Calculated properties

crystal & symmetry & functional & remark & result \\
\hline
NaCuPtO4 & Imma & HSE & - & calculated lowest direct bandgap 2.07 eV; calculated E_gap with SO coupling 2.01 eV \\
Cr₂Ra₃H₁₂ & P3̄m1, trigonal & HSE & - & calculated lowest direct bandgap 4.52 eV; calculated E_gap with SO coupling 4.46 eV \\
CoSr₃Sb₂O₉ & C2/m, monoclinic & r²SCAN+U & - & calculated lowest direct bandgap 1.63 eV; calculated E_gap with SO coupling 1.64 eV \\
iodine(I) bromide & Cmcm, orthorhombic & HSE & - & calculated lowest direct bandgap 2.45 eV; calculated E_gap with SO coupling 2.23 eV; calculated min. direct gap (incl. SOC) 2.35 eV \\
K2NiF4-type NiRb₂F₄ & - & HSE & - & calculated lowest direct bandgap 6.29 eV \\
MoDyB₄ & Pbam, orthorhombic & GW (G0W0@HSE06) & 4f levels left out & calculated lowest direct bandgap 0.57 eV; QP weight at the VBM 0.77; Z factor at the conduction band edge 0.79 \\
MoCa₂Na₃O₆ & C2/m, monoclinic & HSE & - & calculated lowest direct bandgap 2.09 eV \\
ScHg₂RbF₈ & P1̄, triclinic & HSE & - & calculated lowest direct bandgap 4.65 eV; calculated E_gap with SO coupling 4.29 eV; calculated min. direct gap (incl. SOC) 4.55 eV \\
Cu₂RbI₃ & Cmcm, orthorhombic & HSE & - & calculated lowest direct bandgap 3.59 eV; calculated E_gap with SO coupling 3.38 eV; calculated min. direct gap (incl. SOC) 3.38 eV \\
U₃Cs₂Se₈ & C2/m, monoclinic & r²SCAN+rVV10 & - & calculated lowest direct bandgap 0.11 eV; calculated E_gap with SO coupling 0.06 eV \\
CeZnSbO & P4/nmm & HSE & - & calculated lowest direct bandgap 0.62 eV \\
TaAgCa₂O₆ & P2₁/m, monoclinic & HSE & - & calculated lowest direct bandgap 1.87 eV; calculated E_gap with SO coupling 1.67 eV; calculated min. direct gap (incl. SOC) 1.87 eV \\
AlFeLa₂O₆ & R3̄, rhombohedral & HSE & - & calculated lowest direct bandgap 3.72 eV \\
silicon(II) chloride & C2/c, monoclinic & HSE & - & calculated lowest direct bandgap 3.59 eV; calculated E_gap with SO coupling 3.58 eV \\
EuYSi4N7 & P63mc & HSE & - & calculated lowest direct bandgap 2.78 eV \\
C₁₃H₂₁NaO₄ & P1, triclinic & HSE & - & calculated lowest direct bandgap 5.23 eV; calculated E_gap with SO coupling 5.23 eV \\
SnPb₃Te₄ & Pmn2₁, orthorhombic & HSE & - & calculated lowest direct bandgap 1.19 eV; calculated E_gap with SO coupling 0.71 eV; calculated min. direct gap (incl. SOC) 0.78 eV \\
MgBa₂S₃ & Pnma, orthorhombic & HSE & - & calculated lowest direct bandgap 3.23 eV; calculated E_gap with SO coupling 3.21 eV \\
CaFr₂Cl₄ & I4/mmm, tetragonal & HSE & - & calculated lowest direct bandgap 6.23 eV; calculated E_gap with SO coupling 6.08 eV; calculated min. direct gap (incl. SOC) 6.12 eV \\
NbSrSi₂O₇ & C2, monoclinic & r²SCAN & - & calculated lowest direct bandgap 1.01 eV \\
Fe(C3H6O)2(SCN)2 & P-1 & HSE & - & calculated lowest direct bandgap 2.88 eV \\
C₈H₇BrO₄ & P2₁/c, monoclinic & HSE & - & calculated lowest direct bandgap 2.95 eV; calculated E_gap with SO coupling 2.94 eV \\
IrRu₃O₈ & Immm, orthorhombic & HSE & - & calculated lowest direct bandgap 0.25 eV \\
BeRaH₄ & Ama2, orthorhombic & HSE & - & calculated lowest direct bandgap 4.79 eV; calculated E_gap with SO coupling 4.69 eV; calculated min. direct gap (incl. SOC) 4.76 eV \\